Relaxed structures from a DFT study of interstitial N at the coincidence interface of Al-terminated θ-CuAl2(001) with Ta-terminated WC-type TaN(0001)

They can include metastable forms and reference structures, such as a clean host or a free molecule. Learned potentials proposed many of the starting structures, and made any amorphous part.

A slab (Al62Cu31N46Ta60), relaxed in r2SCAN with the first 48 atoms held:
199
Lattice="6.0007 6.0007 0 -12.0015 6.0007 0 0 0 35.52" pbc="T T F"
N 1.68 2.054 13.746
N -9.531 5.256 13.701
N -1.928 5.659 13.749
N 5.671 6.046 13.747
N -4.745 6.469 13.737
N -7.523 7.259 13.728
N -5.535 9.249 13.729
N -1.137 2.862 13.8
N -3.934 3.651 13.75
N 3.668 4.057 13.757
N -6.737 4.447 13.77
N 0.883 4.844 13.791
N 2.879 6.842 13.792
N 0.071 7.654 13.776
N -2.721 8.462 13.771
Ta -2.366 4.076 15.233
Ta -5.137 4.861 15.187
Ta -7.973 5.676 15.172
Ta -0.339 6.023 15.22
Ta -10.721 6.429 15.155
Ta -3.154 6.846 15.186
Ta 1.687 8.048 15.224
Ta -8.712 8.436 15.191
Ta -3.969 9.682 15.174
Ta -6.727 10.421 15.196
Ta -1.525 1.22 15.271
Ta 0.488 3.234 15.269
Ta 2.478 5.23 15.32
Ta -5.948 7.657 15.251
Ta -1.124 8.832 15.311
Cu -6.841 4.748 17.242
Cu -3.059 8.53 17.239
Cu -9.945 7.494 17.337
Cu -5.804 11.642 17.342
Cu -2.603 2.602 17.419
Cu -0.912 4.29 17.423
Al -4.739 3.614 17.632
Al -9.335 5.018 17.601
Al -1.927 6.425 17.613
Al -4.758 6.456 17.589
Al 0.818 6.852 17.598
Al -8.035 9.699 17.561
Al -7.471 7.071 17.698
Al -5.394 9.16 17.7
Al -0.283 1.967 17.804
Al 1.44 4.119 17.8
Al 3.557 6.237 17.795
Al -1.16 8.836 18.72
N -6.411 5.672 5.404
Ta -8.044 5.736 6.446
Ta -5.931 7.67 6.433
Ta -1.54 1.256 6.515
Ta 0.458 3.268 6.519
Ta -2.294 4.059 6.524
Ta -5.011 4.863 6.46
Ta 2.461 5.272 6.516
Ta -0.32 6.074 6.53
Ta -10.775 6.469 6.511
Ta -3.072 6.882 6.523
Ta 1.677 8.067 6.525
Ta -8.776 8.499 6.51
Ta -1.128 8.851 6.499
Ta -3.94 9.651 6.505
Ta -6.737 10.446 6.508
N -5.543 9.245 7.949
N 1.65 2.064 7.987
N -1.129 2.857 7.998
N -3.905 3.629 8.009
N 3.657 4.065 7.988
N -6.724 4.448 7.964
N 0.867 4.864 7.997
N -9.568 5.241 7.988
N -1.917 5.657 7.999
N 5.656 6.055 7.985
N -4.716 6.454 7.958
N 2.868 6.858 7.996
N -7.554 7.265 7.95
N 0.075 7.661 7.995
N -2.722 8.462 7.981
Ta -1.528 1.249 9.421
Ta 0.471 3.253 9.422
Ta -2.321 4.049 9.424
Ta -5.122 4.849 9.393
Ta 2.471 5.254 9.423
Ta -7.931 5.648 9.379
Ta -0.322 6.054 9.427
Ta -10.735 6.449 9.403
Ta -3.122 6.851 9.41
Ta -5.931 7.647 9.378
Ta 1.678 8.05 9.425
Ta -8.735 8.452 9.403
Ta -1.121 8.86 9.406
Ta -3.932 9.647 9.397
Ta -6.735 10.449 9.403
N -9.531 5.251 10.843
N -7.53 7.253 10.841
N -5.534 9.249 10.845
N 1.666 2.057 10.862
N -1.129 2.853 10.884
N -3.929 3.653 10.873
N 3.666 4.056 10.864
N -6.729 4.453 10.852
N 0.871 4.854 10.885
N -1.927 5.656 10.876
N 5.664 6.053 10.862
N -4.733 6.455 10.85
N 2.872 6.853 10.885
N 0.071 7.657 10.88
N -2.725 8.456 10.861
Ta -1.528 1.252 12.34
Ta 0.472 3.251 12.34
Ta -2.327 4.051 12.328
Ta -5.129 4.851 12.306
Ta 2.473 5.251 12.343
Ta -7.926 5.649 12.289
Ta -0.324 6.053 12.333
Ta -10.73 6.452 12.295
Ta -3.127 6.854 12.31
Ta -5.929 7.651 12.297
Ta 1.673 8.049 12.332
Ta -8.728 8.452 12.304
Ta -1.126 8.852 12.331
Ta -3.926 9.649 12.294
Ta -6.73 10.45 12.306
Cu -3.775 1.975 19.349
Cu -9.139 8.395 19.315
Cu -6.73 10.841 19.3
Cu -0.327 5.45 19.369
Cu -6.33 5.25 19.454
Cu -3.55 7.996 19.46
Al -2.288 3.95 19.863
Al -10.621 6.297 19.883
Al -1.507 1.152 20.372
Al 0.529 3.178 20.394
Al -5.466 9.151 20.634
Al -2.681 10.323 20.624
Al -5.533 3.127 20.73
Al 3.384 4.301 20.678
Al -4.255 5.953 20.675
Al 1.53 6.127 20.741
Al -7.389 7.196 20.661
Al -1.469 7.209 20.773
Cu -9.511 8.087 21.629
Cu -6.42 11.229 21.623
Cu -3.461 2.194 21.726
Cu -0.547 5.128 21.749
Cu -6.511 5.162 21.831
Cu -3.514 8.156 21.858
Al 0.435 1.267 22.755
Al -7.439 9.155 22.83
Al -1.463 3.151 22.94
Al -4.394 4.235 22.854
Al 1.533 4.178 22.882
Al 3.472 6.15 22.883
Al -8.574 6.062 22.959
Al -2.545 6.116 23.014
Al -5.556 7.22 23.008
Al 0.43 7.178 23.022
Al -1.51 9.1 22.997
Al -4.496 10.153 23.065
Cu -9.465 8.165 24.043
Cu -6.522 11.251 24.039
Cu -3.54 2.232 24.117
Cu -6.392 5.059 24.218
Cu -0.476 5.159 24.246
Cu -3.567 8.159 24.358
Cu -5.969 8.979 24.913
Al -10.502 6.215 25.078
Al -1.463 1.194 25.234
Al 0.566 3.067 25.162
Al 3.608 4.109 25.269
Al 1.65 5.988 25.32
Al -7.562 7.045 25.3
Al -2.544 10.269 25.31
Al -4.236 4.45 25.516
Al -0.139 8.521 25.479
Cu -1.935 3.654 25.572
Al -2.161 6.534 25.61
Al -4.939 7.019 26.201
Cu -3.668 2.077 26.479
Cu -6.422 5.042 26.606
Cu -6.272 11.206 26.555
Cu -9.39 7.947 26.697
Cu -4.367 9.365 26.814
Al -0.42 4.901 27.027
Al -6.918 8.997 27.36
Al 0.208 1.71 27.479
Al 2.03 4.108 27.507
Al 3.814 6.146 27.649
Al -10.092 5.646 27.673
Al -2.982 5.279 27.912
Al -1.17 7.351 28.021
Al -2.095 9.872 27.999
Al -5.138 3.327 28.087
Al -7.722 6.638 28.127
Al 1.299 6.619 28.127
Al -2.048 2.867 28.166
Al -3.748 7.773 28.598
Al -5.458 5.764 28.987

A slab (Al62Cu31N46Ta60), relaxed in r2SCAN with the first 48 atoms held:
199
Lattice="6.0007 6.0007 0 -12.0015 6.0007 0 0 0 35.52" pbc="T T F"
N 1.68 2.054 13.746
N -9.531 5.256 13.701
N -1.928 5.659 13.749
N 5.671 6.046 13.747
N -4.745 6.469 13.737
N -7.523 7.259 13.728
N -5.535 9.249 13.729
N -1.137 2.862 13.8
N -3.934 3.651 13.75
N 3.668 4.057 13.757
N -6.737 4.447 13.77
N 0.883 4.844 13.791
N 2.879 6.842 13.792
N 0.071 7.654 13.776
N -2.721 8.462 13.771
Ta -2.366 4.076 15.233
Ta -5.137 4.861 15.187
Ta -7.973 5.676 15.172
Ta -0.339 6.023 15.22
Ta -10.721 6.429 15.155
Ta -3.154 6.846 15.186
Ta 1.687 8.048 15.224
Ta -8.712 8.436 15.191
Ta -3.969 9.682 15.174
Ta -6.727 10.421 15.196
Ta -1.525 1.22 15.271
Ta 0.488 3.234 15.269
Ta 2.478 5.23 15.32
Ta -5.948 7.657 15.251
Ta -1.124 8.832 15.311
Cu -6.841 4.748 17.242
Cu -3.059 8.53 17.239
Cu -9.945 7.494 17.337
Cu -5.804 11.642 17.342
Cu -2.603 2.602 17.419
Cu -0.912 4.29 17.423
Al -4.739 3.614 17.632
Al -9.335 5.018 17.601
Al -1.927 6.425 17.613
Al -4.758 6.456 17.589
Al 0.818 6.852 17.598
Al -8.035 9.699 17.561
Al -7.471 7.071 17.698
Al -5.394 9.16 17.7
Al -0.283 1.967 17.804
Al 1.44 4.119 17.8
Al 3.557 6.237 17.795
Al -1.16 8.836 18.72
Ta -1.534 1.257 6.514
Ta 0.467 3.257 6.513
Ta -2.331 4.054 6.514
Ta -5.13 4.853 6.507
Ta 2.467 5.257 6.514
Ta -7.932 5.655 6.5
Ta -0.33 6.055 6.515
Ta -10.735 6.457 6.503
Ta -3.13 6.854 6.507
Ta -5.932 7.655 6.5
Ta 1.67 8.055 6.515
Ta -8.734 8.458 6.504
Ta -1.129 8.854 6.508
Ta -3.931 9.655 6.5
Ta -6.734 10.458 6.504
N 1.665 2.059 7.98
N -1.133 2.856 7.989
N -3.932 3.654 7.987
N 3.666 4.058 7.981
N -6.732 4.454 7.979
N 0.868 4.856 7.99
N -9.534 5.257 7.973
N -1.931 5.655 7.987
N 5.665 6.059 7.98
N -4.732 6.455 7.978
N 2.868 6.856 7.99
N -7.534 7.257 7.973
N 0.069 7.655 7.988
N -2.731 8.455 7.979
N -5.534 9.258 7.973
Ta -1.528 1.251 9.416
Ta 0.472 3.252 9.416
Ta -2.326 4.05 9.414
Ta -5.126 4.849 9.405
Ta 2.473 5.251 9.417
Ta -7.927 5.65 9.396
Ta -0.326 6.05 9.416
Ta -10.729 6.452 9.399
Ta -3.125 6.85 9.405
Ta -5.927 7.651 9.397
Ta 1.674 8.05 9.416
Ta -8.729 8.452 9.401
Ta -1.125 8.849 9.409
Ta -3.927 9.65 9.396
Ta -6.729 10.452 9.401
N -9.531 5.253 10.846
N 1.668 2.058 10.859
N -1.13 2.853 10.879
N -3.93 3.651 10.87
N 3.667 4.057 10.863
N -6.73 4.449 10.861
N 0.871 4.853 10.88
N -1.928 5.653 10.87
N 5.666 6.056 10.86
N -4.731 6.454 10.858
N 2.871 6.853 10.88
N -7.53 7.255 10.851
N 0.07 7.653 10.875
N -2.726 8.454 10.862
N -5.531 9.254 10.851
Ta -1.529 1.252 12.337
Ta 0.471 3.251 12.337
Ta -2.327 4.05 12.325
Ta -5.129 4.849 12.31
Ta 2.473 5.251 12.34
Ta -7.926 5.649 12.295
Ta -0.324 6.051 12.329
Ta -10.73 6.453 12.293
Ta -3.126 6.852 12.31
Ta -5.928 7.652 12.303
Ta 1.673 8.048 12.329
Ta -8.728 8.453 12.305
Ta -1.126 8.85 12.333
Ta -3.925 9.65 12.295
Ta -6.73 10.452 12.306
Cu -9.128 8.393 19.311
Cu -6.733 10.846 19.3
Cu -3.781 1.985 19.362
Cu -0.33 5.455 19.363
Cu -6.322 5.235 19.457
Cu -3.558 7.982 19.451
Al -2.29 3.954 19.878
Al -10.623 6.298 19.869
Al -1.519 1.15 20.377
Al 0.525 3.178 20.384
Al -5.47 9.151 20.623
Al -2.681 10.314 20.62
Al 3.378 4.308 20.677
Al -4.261 5.957 20.69
Al 1.522 6.126 20.746
Al -7.372 7.193 20.655
Al -5.548 3.11 20.761
Al -1.492 7.193 20.769
Cu -9.517 8.085 21.612
Cu -6.434 11.232 21.628
Cu -0.577 5.109 21.736
Cu -3.467 2.192 21.753
Cu -6.514 5.153 21.841
Cu -3.529 8.161 21.85
Al 0.417 1.287 22.734
Al -7.436 9.153 22.813
Al 1.51 4.191 22.879
Al -4.381 4.254 22.864
Al -8.582 6.088 22.927
Al 3.454 6.154 22.913
Al -1.473 3.16 22.995
Al 0.437 7.142 23.012
Al -5.567 7.202 23.007
Al -1.505 9.07 22.979
Al -4.524 10.161 23.041
Al -2.535 6.159 23.059
Cu -9.467 8.193 24.012
Cu -6.526 11.265 24.04
Cu -3.538 2.249 24.164
Cu -0.489 5.161 24.248
Cu -6.41 5.015 24.25
Cu -3.61 8.157 24.355
Cu -5.994 8.968 24.919
Al -8.68 4.378 25.145
Al -10.563 6.322 25.072
Al 0.593 3.13 25.194
Al 3.612 4.114 25.236
Al -1.491 1.182 25.293
Al -7.572 7.02 25.302
Al 1.642 5.959 25.382
Al -0.042 8.496 25.352
Al -4.237 4.43 25.54
Cu -1.884 3.685 25.721
Al -2.203 6.391 25.686
Al -4.958 6.961 26.22
Cu -3.662 2.088 26.529
Cu -6.193 11.162 26.543
N -1.242 7.731 26.556
Cu -6.444 5.02 26.673
Cu -9.365 7.943 26.663
Cu -4.378 9.263 26.826
Al -6.963 9.012 27.379
Al 0.263 1.688 27.467
Al 2.145 4.078 27.529
Al -0.38 4.573 27.473
Al -1.969 9.286 27.462
Al -9.908 5.529 27.555
Al 3.965 6.023 27.774
Al -3.003 5.01 28.002
Al -5.168 3.295 28.169
Al 1.461 6.582 28.222
Al -7.713 6.659 28.191
Al -1.074 7.035 28.34
Al -2.081 2.597 28.418
Al -3.697 7.638 28.666
Al -5.442 5.784 29.007

A slab (Al62Cu31N46Ta60), relaxed in r2SCAN with the first 48 atoms held:
199
Lattice="6.0007 6.0007 0 -12.0015 6.0007 0 0 0 35.52" pbc="T T F"
N 1.68 2.054 13.746
N -9.531 5.256 13.701
N -1.928 5.659 13.749
N 5.671 6.046 13.747
N -4.745 6.469 13.737
N -7.523 7.259 13.728
N -5.535 9.249 13.729
N -1.137 2.862 13.8
N -3.934 3.651 13.75
N 3.668 4.057 13.757
N -6.737 4.447 13.77
N 0.883 4.844 13.791
N 2.879 6.842 13.792
N 0.071 7.654 13.776
N -2.721 8.462 13.771
Ta -2.366 4.076 15.233
Ta -5.137 4.861 15.187
Ta -7.973 5.676 15.172
Ta -0.339 6.023 15.22
Ta -10.721 6.429 15.155
Ta -3.154 6.846 15.186
Ta 1.687 8.048 15.224
Ta -8.712 8.436 15.191
Ta -3.969 9.682 15.174
Ta -6.727 10.421 15.196
Ta -1.525 1.22 15.271
Ta 0.488 3.234 15.269
Ta 2.478 5.23 15.32
Ta -5.948 7.657 15.251
Ta -1.124 8.832 15.311
Cu -6.841 4.748 17.242
Cu -3.059 8.53 17.239
Cu -9.945 7.494 17.337
Cu -5.804 11.642 17.342
Cu -2.603 2.602 17.419
Cu -0.912 4.29 17.423
Al -4.739 3.614 17.632
Al -9.335 5.018 17.601
Al -1.927 6.425 17.613
Al -4.758 6.456 17.589
Al 0.818 6.852 17.598
Al -8.035 9.699 17.561
Al -7.471 7.071 17.698
Al -5.394 9.16 17.7
Al -0.283 1.967 17.804
Al 1.44 4.119 17.8
Al 3.557 6.237 17.795
Al -1.16 8.836 18.72
Ta -1.534 1.257 6.513
Ta 0.467 3.257 6.513
Ta -2.331 4.054 6.514
Ta -5.13 4.853 6.507
Ta 2.467 5.257 6.514
Ta -7.932 5.655 6.5
Ta -0.331 6.055 6.515
Ta -10.735 6.457 6.503
Ta -3.13 6.854 6.507
Ta -5.932 7.655 6.5
Ta 1.669 8.055 6.515
Ta -8.734 8.458 6.504
Ta -1.129 8.854 6.508
Ta -3.931 9.655 6.5
Ta -6.734 10.458 6.504
N 1.665 2.059 7.98
N -1.133 2.856 7.989
N -3.932 3.654 7.987
N 3.665 4.059 7.981
N -6.732 4.454 7.979
N 0.868 4.856 7.99
N -9.534 5.257 7.973
N -1.931 5.655 7.987
N 5.665 6.059 7.98
N -4.732 6.455 7.978
N 2.868 6.856 7.99
N -7.534 7.257 7.973
N 0.069 7.655 7.988
N -2.731 8.455 7.979
N -5.534 9.258 7.973
Ta -1.528 1.251 9.416
Ta 0.472 3.252 9.415
Ta -2.326 4.05 9.414
Ta -5.126 4.849 9.405
Ta 2.473 5.251 9.417
Ta -7.927 5.65 9.396
Ta -0.326 6.05 9.416
Ta -10.729 6.452 9.399
Ta -3.126 6.85 9.405
Ta -5.927 7.651 9.397
Ta 1.674 8.05 9.416
Ta -8.729 8.452 9.401
Ta -1.125 8.849 9.409
Ta -3.927 9.65 9.396
Ta -6.729 10.452 9.401
N -9.531 5.253 10.846
N 1.668 2.058 10.859
N -1.13 2.853 10.878
N -3.93 3.651 10.87
N 3.667 4.057 10.863
N -6.73 4.449 10.861
N 0.871 4.853 10.88
N -1.928 5.653 10.87
N 5.666 6.056 10.86
N -4.731 6.454 10.858
N 2.871 6.853 10.88
N -7.53 7.255 10.851
N 0.07 7.653 10.875
N -2.726 8.454 10.861
N -5.531 9.254 10.851
Ta -1.529 1.252 12.337
Ta 0.471 3.251 12.336
Ta -2.327 4.05 12.325
Ta -5.129 4.849 12.311
Ta 2.473 5.251 12.34
Ta -7.926 5.649 12.295
Ta -0.324 6.051 12.329
Ta -10.73 6.453 12.293
Ta -3.126 6.852 12.31
Ta -5.928 7.652 12.303
Ta 1.673 8.048 12.329
Ta -8.728 8.453 12.304
Ta -1.126 8.85 12.333
Ta -3.925 9.65 12.295
Ta -6.73 10.452 12.306
Cu -3.767 1.965 19.343
Cu -9.157 8.408 19.32
Cu -6.727 10.839 19.309
Cu -6.297 5.269 19.436
Cu -0.33 5.452 19.379
Cu -3.548 8.008 19.459
Al -2.288 3.948 19.847
Al -10.621 6.3 19.887
Al -1.496 1.164 20.376
Al 0.526 3.197 20.399
Al -7.398 7.206 20.634
Al -5.462 9.155 20.642
Al -2.664 10.32 20.607
Al -5.506 3.141 20.707
Al 3.381 4.314 20.687
Al -4.223 5.957 20.668
Al 1.539 6.135 20.745
Al -1.459 7.218 20.774
Cu -9.532 8.089 21.634
Cu -6.417 11.248 21.635
Cu -3.437 2.21 21.721
Cu -6.494 5.185 21.794
Cu -0.528 5.158 21.776
Cu -3.496 8.168 21.862
Al 0.438 1.26 22.84
Al -4.374 4.24 22.84
Al -7.467 9.19 22.825
Al 1.534 4.2 22.908
Al -8.608 6.062 22.913
Al 3.498 6.187 22.909
Al -1.454 3.179 22.956
Al -2.528 6.134 23.035
Al 0.473 7.221 23.005
Al -5.559 7.266 22.958
Al -1.476 9.131 22.954
Al -4.5 10.171 23.057
Cu -9.505 8.173 24.021
Cu -6.491 11.272 24.071
Cu -3.538 2.259 24.158
Cu -6.351 5.139 24.155
Cu -0.431 5.23 24.262
Cu -3.546 8.177 24.36
Cu -6.019 8.975 24.87
Al -8.486 4.294 25.214
Al -7.617 7.055 25.223
Al -1.431 1.222 25.276
Al 0.548 3.069 25.262
Al 3.601 4.194 25.278
Al 1.707 6.109 25.334
Al -10.46 6.174 25.302
Al -0.15 8.473 25.441
Cu -1.927 3.718 25.499
Al -4.277 4.443 25.508
Al -2.287 6.525 25.671
Al -5.03 6.977 26.088
Cu -6.543 5.054 26.521
Cu -9.385 8.191 26.492
Cu -3.587 2.205 26.618
Cu -4.312 9.329 26.563
Cu -6.297 11.091 26.598
Al -0.403 5.104 26.867
Al -6.925 8.796 27.316
Al 1.947 4.183 27.537
Al 3.782 6.152 27.611
Al 0.611 1.354 27.653
Al -1.479 2.82 27.873
Al -2.998 5.017 27.931
Al -8.328 6.612 27.974
Al -5.277 3.424 28.056
Al -1.23 7.259 28.135
Al -1.975 9.875 28.064
Al 1.286 6.707 28.165
Al -4.581 11.06 28.422
Al -3.803 7.661 28.601
N -3.695 9.488 28.643
Al -5.808 6.035 28.709

A slab (Al62Cu31N45Ta60), relaxed in r2SCAN with the first 48 atoms held:
198
Lattice="6.0007 6.0007 0 -12.0015 6.0007 0 0 0 35.52" pbc="T T F"
N 1.68 2.054 13.746
N -9.531 5.256 13.701
N -1.928 5.659 13.749
N 5.671 6.046 13.747
N -4.745 6.469 13.737
N -7.523 7.259 13.728
N -5.535 9.249 13.729
N -1.137 2.862 13.8
N -3.934 3.651 13.75
N 3.668 4.057 13.757
N -6.737 4.447 13.77
N 0.883 4.844 13.791
N 2.879 6.842 13.792
N 0.071 7.654 13.776
N -2.721 8.462 13.771
Ta -2.366 4.076 15.233
Ta -5.137 4.861 15.187
Ta -7.973 5.676 15.172
Ta -0.339 6.023 15.22
Ta -10.721 6.429 15.155
Ta -3.154 6.846 15.186
Ta 1.687 8.048 15.224
Ta -8.712 8.436 15.191
Ta -3.969 9.682 15.174
Ta -6.727 10.421 15.196
Ta -1.525 1.22 15.271
Ta 0.488 3.234 15.269
Ta 2.478 5.23 15.32
Ta -5.948 7.657 15.251
Ta -1.124 8.832 15.311
Cu -6.841 4.748 17.242
Cu -3.059 8.53 17.239
Cu -9.945 7.494 17.337
Cu -5.804 11.642 17.342
Cu -2.603 2.602 17.419
Cu -0.912 4.29 17.423
Al -4.739 3.614 17.632
Al -9.335 5.018 17.601
Al -1.927 6.425 17.613
Al -4.758 6.456 17.589
Al 0.818 6.852 17.598
Al -8.035 9.699 17.561
Al -7.471 7.071 17.698
Al -5.394 9.16 17.7
Al -0.283 1.967 17.804
Al 1.44 4.119 17.8
Al 3.557 6.237 17.795
Al -1.16 8.836 18.72
Ta -1.534 1.257 6.513
Ta 0.467 3.257 6.513
Ta -2.331 4.054 6.514
Ta -5.13 4.853 6.507
Ta 2.467 5.257 6.514
Ta -7.932 5.655 6.5
Ta -0.331 6.055 6.515
Ta -10.735 6.457 6.503
Ta -3.13 6.854 6.507
Ta -5.932 7.655 6.5
Ta 1.669 8.055 6.515
Ta -8.734 8.458 6.504
Ta -1.129 8.854 6.508
Ta -3.931 9.655 6.5
Ta -6.734 10.458 6.504
N 1.665 2.059 7.98
N -1.133 2.856 7.989
N -3.932 3.654 7.987
N 3.665 4.059 7.981
N -6.732 4.454 7.979
N 0.868 4.856 7.99
N -9.534 5.257 7.973
N -1.931 5.655 7.987
N 5.665 6.059 7.98
N -4.732 6.455 7.978
N 2.868 6.856 7.99
N -7.534 7.257 7.973
N 0.069 7.655 7.988
N -2.731 8.455 7.979
N -5.534 9.258 7.973
Ta -1.528 1.251 9.416
Ta 0.472 3.252 9.415
Ta -2.326 4.05 9.414
Ta -5.126 4.849 9.405
Ta 2.473 5.251 9.417
Ta -7.927 5.65 9.396
Ta -0.326 6.05 9.416
Ta -10.729 6.452 9.398
Ta -3.126 6.85 9.405
Ta -5.927 7.65 9.397
Ta 1.674 8.05 9.416
Ta -8.729 8.452 9.401
Ta -1.125 8.849 9.409
Ta -3.927 9.65 9.396
Ta -6.729 10.452 9.401
N -9.531 5.253 10.846
N 1.668 2.058 10.859
N -1.13 2.853 10.878
N -3.93 3.651 10.87
N 3.667 4.057 10.863
N -6.73 4.449 10.861
N 0.871 4.853 10.88
N -1.928 5.653 10.87
N 5.666 6.056 10.86
N -4.731 6.454 10.858
N 2.871 6.853 10.88
N -7.53 7.255 10.851
N 0.07 7.653 10.875
N -2.726 8.454 10.861
N -5.532 9.254 10.851
Ta -1.529 1.252 12.337
Ta 0.471 3.251 12.336
Ta -2.327 4.05 12.325
Ta -5.129 4.849 12.311
Ta 2.473 5.251 12.34
Ta -7.926 5.649 12.295
Ta -0.324 6.051 12.329
Ta -10.73 6.453 12.293
Ta -3.126 6.852 12.31
Ta -5.928 7.652 12.303
Ta 1.673 8.048 12.329
Ta -8.728 8.453 12.304
Ta -1.126 8.85 12.333
Ta -3.925 9.65 12.295
Ta -6.73 10.452 12.305
Cu -3.768 1.967 19.345
Cu -9.175 8.409 19.33
Cu -6.731 10.855 19.318
Cu -6.298 5.277 19.427
Cu -0.31 5.44 19.378
Cu -3.557 8.003 19.449
Al -2.272 3.937 19.832
Al -10.624 6.308 19.884
Al -1.498 1.162 20.389
Al 0.531 3.192 20.419
Al -4.212 5.931 20.647
Al -7.42 7.207 20.64
Al -5.475 9.158 20.636
Al -2.672 10.329 20.591
Al -5.503 3.145 20.7
Al 3.382 4.305 20.697
Al -1.451 7.204 20.747
Al 1.551 6.133 20.752
Cu -3.439 2.213 21.727
Cu -9.538 8.099 21.67
Cu -6.425 11.241 21.66
Cu -6.498 5.179 21.776
Cu -0.509 5.151 21.773
Cu -3.501 8.173 21.829
Al -4.377 4.243 22.847
Al -7.511 9.182 22.841
Al 0.436 1.248 22.879
Al -8.612 6.076 22.914
Al 3.485 6.191 22.923
Al -5.586 7.271 22.91
Al -1.455 9.11 22.915
Al -1.452 3.173 22.957
Al 1.537 4.195 22.955
Al -2.519 6.13 22.966
Al 0.487 7.213 23.009
Al -4.508 10.167 23.079
Cu -6.35 5.165 24.134
Cu -9.53 8.162 24.098
Cu -6.522 11.255 24.099
Cu -3.544 2.262 24.178
Cu -0.435 5.229 24.252
Cu -3.564 8.146 24.29
Cu -6.085 8.925 24.829
Al -8.467 4.296 25.1
Al -1.436 1.237 25.28
Al 0.546 3.08 25.348
Al 1.717 6.106 25.34
Al -10.48 6.156 25.331
Al -7.639 7.028 25.296
Al 3.594 4.128 25.375
Cu -1.961 3.759 25.484
Al -4.349 4.408 25.52
Al -0.201 8.38 25.484
Al -2.345 6.456 25.584
Al -4.989 7.016 26.092
Cu -4.33 9.474 26.383
Cu -6.567 5.071 26.516
Cu -9.4 8.129 26.627
Cu -6.343 11.074 26.609
Cu -3.547 2.248 26.681
Al -0.444 5.169 26.849
Al -6.797 8.725 27.402
Al 1.86 4.178 27.603
Al 3.688 6.144 27.59
Al 0.672 1.098 27.815
Al -1.296 2.796 27.773
Al -2.252 9.83 27.786
Al -3.031 5.005 27.895
Al -5.391 3.464 28.037
Al -8.374 6.473 28.039
Al 1.137 6.803 28.097
Al -1.47 7.328 28.077
Al -4.748 10.64 28.605
Al -5.779 6.088 28.697
Al -4.089 8.071 28.659
